First-principles data

| Formula | Symmetry | Case | Functional | Result | measured |
|---|---|---|---|---|---|
| trigonal WVS4 | P-3m1 | -2% biaxial strain in the (0001) plane | PBE+D3(BJ) | lattice constant a 3.084 Å; lattice constant c 23.86 Å; density 6.136 g/cm³; mean distance to the nearest neighbour 2.359 Å; shortest distance from S to its first shell of neighbours 2.324 Å; longest distance from S to its first shell of neighbours 2.393 Å | - |
| tetragonal TaSbO5 | I4mm | - | GGA-PBEsol | lattice constant a 5.283 Å; lattice constant c 9.235 Å; density 4.930 g/cm³; mean distance to the nearest neighbour 1.894 Å; shortest distance from Sb to its first shell of neighbours 1.910 Å; longest distance from Sb to its first shell of neighbours 1.915 Å | - |
| orthorhombic Sr2ZrO4 | Pbam | +0.5% biaxial strain in the (010) plane | GGA-PBE | lattice constant a 6.120 Å; lattice constant b 10.30 Å; lattice constant c 3.421 Å; density 5.090 g/cm³; mean distance to the nearest neighbour 2.238 Å; shortest distance from Sr to its first shell of neighbours 2.510 Å | - |
| hexagonal CdTe | P6422 | +2% uniaxial strain along [0001] | GGA-PBEsol | lattice constant a 4.496 Å; lattice constant c 10.49 Å; density 6.508 g/cm³; mean distance to the nearest neighbour 2.848 Å; shortest distance from Te to its first shell of neighbours 2.848 Å; longest distance from Te to its first shell of neighbours 2.848 Å | unstrained CdTe (cubic, F-43m): density 5.86 g/cm³ |
| orthorhombic Hf3WO8 | Cmmm | - | GGA-PBE | lattice constant a 6.823 Å; lattice constant b 6.905 Å; lattice constant c 6.342 Å; density 9.418 g/cm³; mean distance to the nearest neighbour 2.055 Å; shortest distance from Hf to its first shell of neighbours 2.073 Å | - |
| monoclinic W2MoSi4Ge2 | C2 | -3.6% biaxial strain in the (001) plane | GGA-PBE | lattice constant a 4.515 Å; lattice constant b 7.858 Å; lattice constant c 6.880 Å; density 9.812 g/cm³; mean distance to the nearest neighbour 2.588 Å; shortest distance from W to its first shell of neighbours 2.591 Å | - |
| TiSn2S6 | P-3m1 | -1.6% biaxial strain in the (0001) plane | PBE+D3(BJ) | lattice constant a 3.521 Å; lattice constant c 17.35 Å; density 4.258 g/cm³; mean distance to the nearest neighbour 2.511 Å; shortest distance from Sn to its first shell of neighbours 2.543 Å; longest distance from Sn to its first shell of neighbours 2.544 Å | - |
| BaCrO2 | P4/mmm | - | GGA-PBE | lattice constant a 3.991 Å; lattice constant c 3.927 Å; density 5.875 g/cm³; mean distance to the nearest neighbour 2.197 Å; shortest distance from Ba to its first shell of neighbours 2.800 Å; longest distance from Ba to its first shell of neighbours 2.800 Å | - |